Simulation summary

## GaN, pair made of a boron atom occupying a gallium lattice site and an iron atom occupying a gallium lattice site (BGa–FeGa), charge +1, spin 3, about C1 symmetry, nucleus: Ga with 4 N at 1.95 to 1.96 Å, 3.23 Å from the atom with the most spin
DFT-HSE06 results
remark: a state with opposed spins is lower; not HSE06's ground state
quadrupole coupling eQVzz/h of ⁶⁹Ga: -2.73 MHz
field-gradient asymmetry η: 0.23
net spin on the atom (in its Voronoi cell): 0.010 electrons
net s spin on the atom (in its PAW sphere): 0.002 electrons
net p spin on the atom (in its PAW sphere): 0.005 electrons
net d spin on the atom (in its PAW sphere): 0.004 electrons

## reaction Ru(CH3)Cp(CO)2* → Ru(cyclo[CCHCHCHCH])(CH3)(CO)2* + H* on Ru(0001) precovered with 7.5 CO per nm², 1.59 nm² cell
harmonic transition-state theory on RPBE//rev-vdW-DF2 results
remark: may be too fast, as any rise to the separated fragments isn't counted; the reactant is unbound in this method, so this means little
log10 of the forward rate constant in s⁻¹ (200 °C): 4.6
log10 of the forward rate constant in s⁻¹ (300 °C): 6.1
log10 of the forward rate constant in s⁻¹ (400 °C): 7.1